Calculated properties

the breaking of the B–O bond in the [B(OH)F2-OSiH3]⁻ cluster model of borosilicate glass by aqueous HF2⁻ (dissociative mechanism, 3 additional explicit waters, etchant concentration 1 mol/L) was studied in ωB97M-V/SMD//B3LYP-D4 (remark: this method missed its lab check; continuum solvation is poor at so high a charge; rough, as its top isn't a saddle), where its Gibbs energy barrier at 25 °C (largest rise from the reactants or any minimum reached first) equals 86.4 kJ/mol, its log10 of the Eyring rate per bond in s⁻¹ (25 °C, 1 mol/L of etchant) equals -2.3 and its log10 of the second-order Eyring rate constant per bond in L mol⁻¹ s⁻¹ (25 °C, dilute limit) equals -2.3.

Within ωB97M-V/SMD//B3LYP-D4, the breaking of the Si-N bond by F⁻(aq) in silicon nitride modeled as the cluster Si(NHSiH3)(OH)2-NHSiH3 (associative pathway, 3 additional explicit waters, etchant concentration 1 mol/L) (remark: this method missed its lab check; ωB97M-V's Si-N barriers are far below those from measured etch rates) is found to have a Gibbs energy barrier at 25 °C (largest rise from the reactants or any minimum reached first) of 64.8 kJ/mol, a log10 of the Eyring rate per bond in s⁻¹ (25 °C, 1 mol/L of etchant) of 1.4 and a log10 of the second-order Eyring rate constant per bond in L mol⁻¹ s⁻¹ (25 °C, dilute limit) of 1.4.

Within r2SCAN-D4/SMD//B3LYP-D4, the aqueous cleavage of the Ti-N bond of Ti(NH2)3-NHTi(NH2)3 (a cluster model of a nitrogen-rich nitride of Ti) by HCl (3 further explicit waters, etchant at 1 mol/L, its parts already together, direct path with no adduct) (remark: this method missed its lab check; the metal has fewer neighbors than in many solids, so may react far more easily than its film; the metal may hold too few waters; ωB97M-V's barriers on metals are below measured ones; forms with a further bridge, which can be much lower, were left out) is found to have a Gibbs energy barrier at 25 °C (largest rise from the reactants or any minimum reached first) of 52.2 kJ/mol and a log10 of the Eyring rate per bond in s⁻¹ (25 °C, 1 mol/L of preassociated etchant) of 3.6.

Within r2SCAN-D4/SMD//B3LYP-D4, H3O⁺-assisted hydrolysis of SiF3–CH3 (a cluster mimicking low-k organosilica) at the Si–C bond in water (associative pathway, 3 additional explicit waters, etchant concentration 1 mol/L) (remark: this method missed its lab check; probably too high, as the hydronium must stay beside the bond) is found to have a Gibbs energy barrier at 25 °C (largest rise from the reactants or any minimum reached first) of 164.7 kJ/mol and a log10 of the Eyring rate per bond in s⁻¹ (25 °C, 1 mol/L of etchant) of -16.1.

the reaction of HF(aq) with the low-k SiOCH model cluster Si(OH)F2-CH3 that cleaves the Si–C bond (associative pathway, 3 additional explicit waters, etchant concentration 1 mol/L) was studied in ωB97M-V/SMD//B3LYP-D4 (remark: this method missed its lab check), where its Gibbs energy barrier at 25 °C (largest rise from the reactants or any minimum reached first) equals 147.1 kJ/mol, its log10 of the Eyring rate per bond in s⁻¹ (25 °C, 1 mol/L of etchant) equals -13.0 and its log10 of the second-order Eyring rate constant per bond in L mol⁻¹ s⁻¹ (25 °C, dilute limit) equals -13.0.

Ge-Ge bond oxidation by ClO⁻ in water (Ge cluster model Ge(GeH3)(OH)2-GeH3) (3 additional explicit water molecules, 1 M etchant, stepwise oxidation) was studied in ωB97M-V/SMD//B3LYP-D4 (remark: this method missed its lab check; ωB97M-V's barriers for Ge and SiGe are far above those from measured etch rates), where its Gibbs energy barrier at 25 °C (largest rise from the reactants or any minimum reached first) equals 85.4 kJ/mol, its log10 of the Eyring rate per bond in s⁻¹ (25 °C, 1 mol/L of etchant) equals -2.2 and its log10 of the second-order Eyring rate constant per bond in L mol⁻¹ s⁻¹ (25 °C, dilute limit) equals -2.2.

Within PBE0-D3(BJ)/SMD//B3LYP-D4, Y–O bond cleavage by H3PO4 in the yttrium silicate cluster model Y(OH)2(H2O)-OSi(OH)3 in aqueous solution (extra explicit waters: 3, etchant: 1 M, path: new group binds to the metal first) (remark: this method missed its lab check; rough, as its top isn't a saddle; the metal has fewer neighbors than in many solids, so may react far more easily than its film; the metal may hold too few waters; ωB97M-V's barriers on metals are below measured ones; forms with a further bridge, which can be much lower, were left out) is found to have a Gibbs energy barrier at 25 °C (largest rise from the reactants or any minimum reached first, even off the path) of 39.6 kJ/mol and a log10 of the Eyring rate per bond in s⁻¹ (25 °C, 1 mol/L of etchant) of 5.9.

Within ωB97M-V/SMD//B3LYP-D4, the Ge–H cleavage reaction of GeH3-H with OH⁻ in water (microsolvated by 3 extra waters, 1 mol/L etchant, direct reaction without forming an adduct, not the most favorable path found) (remark: this method missed its lab check; ωB97M-V's barriers for Ge and SiGe are far above those from measured etch rates) is found to have a Gibbs energy barrier at 25 °C (largest rise from the reactants or any minimum reached first) of 134.8 kJ/mol.